First-principles data

ZrCu intermetallic [Pnma, #62] was studied in DFT-r2SCAN, where its bulk resistivity times mean free path along the axis where the product is largest equals 28.4 ×10⁻¹⁶ Ω m².
LiAc2HS3 [Immm, #71] was studied in DFT-r2SCAN, where its average Bader volume per Li atom equals 3.2 Å³, its average Bader volume per Ac atom equals 24.0 Å³, its average Bader volume per H atom equals 12.4 Å³ and its average Bader volume per S atom equals 28.9 Å³.
Within DFT-r2SCAN, SrLa2Au6 intermetallic [P6/mmm, #191] is found to have an ωp of 4.47 eV, an rms Fermi velocity ⟨v_F²⟩^(1/2) of 5.56 ×10⁵ m/s, a ρ0 × λ of 15.0 ×10⁻¹⁶ Ω m², a lowest Drude plasma frequency of 3.53 eV, a maximum plasma frequency of 4.87 eV and a resistivity scaling figure of merit ρλ for the best axis of 13.3 ×10⁻¹⁶ Ω m².
FeNiPt2 intermetallic [P4/mmm, #123] was studied in DFT-r2SCAN, where its real relative permittivity (n² − k²) at 633 nm equals -4.8 and its imaginary part of the dielectric function at 633 nm equals 29.
MgCu8Zn2 intermetallic [Immm, #71] was studied in DFT-r2SCAN, where its NN Cu–Cu separation equals 2.48 Å, its NN Cu–Zn separation equals 2.52 Å and its NN Mg–Cu separation equals 2.69 Å.
CuAuSbTe [R-3m, #166] was studied in DFT-r2SCAN, where its bulk resistivity times mean free path along the axis where the product is largest equals 18.1 ×10⁻¹⁶ Ω m².
Ta4VFe3 [Pmmm] was studied in DFT-r2SCAN, where its stiffness coefficient c11 equals 324 GPa, its stiffness coefficient c12 equals 151 GPa, its stiffness coefficient c13 equals 151 GPa, its stiffness coefficient c22 equals 302 GPa, its stiffness coefficient c23 equals 173 GPa and its stiffness coefficient c33 equals 296 GPa.
ZrNiCu intermetallic [I4mm, #107] was studied in DFT-r2SCAN, where its mean atomic volume equals 14.8 Å³ per atom.
Ti5Fe7 intermetallic [P-3m1, #164] was studied in DFT-r2SCAN, where its ωp equals 2.93 eV, its rms Fermi velocity ⟨v_F²⟩^(1/2) equals 2.74 ×10⁵ m/s, its ρ0 × λ equals 17.0 ×10⁻¹⁶ Ω m², its lowest Drude plasma frequency equals 2.68 eV, its maximum plasma frequency equals 3.04 eV and its resistivity scaling figure of merit ρλ for the best axis equals 16.8 ×10⁻¹⁶ Ω m².
Within r2SCAN+U, Sr2Fe2(PO4)3F2 [P-1, #2] is found to have an energy separation to the next valence band of the same spin of 0.00 eV.
Within DFT-r2SCAN, the rubidium thallium rhodium oxide Rb2Tl2RhO6 [C2/m, #12] is found to have an on-site magnetic moment m_Rh of 0.54 μ_B.
Within DFT-r2SCAN, SrCaMgZn intermetallic [F-43m, #216] is found to have an average Bader volume per Sr atom of 22.9 Å³, an average Bader volume per Ca atom of 18.0 Å³, an average Bader volume per Mg atom of 38.5 Å³ and an average Bader volume per Zn atom of 41.9 Å³.
Ag4AuBi intermetallic [Pmma, #51] was studied in DFT-r2SCAN, where its unscreened plasma energy of the conduction electrons equals 5.19 eV, its lowest bare plasma energy over all polarisations equals 4.61 eV, its LSPR quality factor −ε′/ε″ (λ = 633 nm) equals 0.74, its fraction of incident sunlight absorbed by an opaque specimen equals 27 %, its luminous transmittance of a 10 nm thick film equals 22 % and its width of the hyperbolic region equals 0.00 eV.
K4Ge(P2S6)2 [C2/c, #15] was studied in r2SCAN+rVV10, where its ∂Eg/∂p equals -90.8 meV/GPa, its computed volumetric deformation potential of the energy gap equals 1.41 eV, its computed direct band gap deformation potential ∂Eg,dir/∂ln V equals 1.45 eV and its hydrostatic bulk modulus equals 15.5 GPa.
Within DFT-r2SCAN, the potassium palladium oxide K3PdO2 [Pnnm, #58] is found to have a computed E_gap of 0.34 eV.
Within DFT-r2SCAN, CaZnOSe [Pnma, #62] is found to have a computed E_gap of 2.66 eV.